Simulation summary

formula; symmetry; case; expt.; functional; formation energy [eV/atom]
KBi2CuS4; Cmc2_1; -; -; DFT-r2SCAN; -0.65
CsNaTe; P4/nmm; -; -; r²SCAN+rVV10; -1.24
Zn5In2S8; I-4m2; -; -; DFT-r2SCAN; -0.88
CoNi3Ge4; P2_1/m; -; -; DFT-r2SCAN; -0.22
CaTi4Rh5; P4/mmm; -; -; DFT-r2SCAN; -0.76
B-phase VO2; -; -; VO2 (P21/c): formation enthalpy = -172 kcal/mol, or -2.486 eV/atom (298 K); r²SCANh; -2.70
MgIrO4; P21/c; -; -; DFT-r2SCAN; -1.46
triclinic NiV2O6; -; -; -; r²SCAN+U; -2.11
Cs; Im-3m; without spin polarization; -; r²SCAN+rVV10; 0.00
Pr2NiIr; P21/m; -; -; DFT-r2SCAN; -0.50
La2MgNiO6; R-3; -; -; r²SCAN+rVV10; -2.90
Bi7Ti16SbO44; P1; -; -; r²SCANh; -2.76
Mg8HfPd40Sb7; I4/mmm; -; -; DFT-r2SCAN; -0.51
La2Ta2(PO4)4(SO4)(SeO4); P1; -; -; DFT-HSE06; -2.40
TmCuS2; Pnma; -; -; DFT-r2SCAN; -1.61
Li2SrGeTe4; I-42m; -; -; r²SCAN+rVV10; -0.97
Gd2Mo2O7; Fd-3m; -; -; DFT-r2SCAN; -2.87
Zn2Ta2O7; C2/m; -; -; DFT-HSE06; -2.37
Ag2ZnP2O7; P4_2/mnm; -; -; DFT-r2SCAN; -1.75
YAlSe3; Pm; -; -; r²SCAN+rVV10; -1.57
MnSn3; P-1; -; -; DFT-r2SCAN; 0.10
Co7Si16As; Fm-3m; -; -; DFT-r2SCAN; -0.29
Co2Ir; Cm; -; -; r²SCAN+rVV10; 0.03
ErPt5Si; P4/mmm; -; -; DFT-r2SCAN; -1.04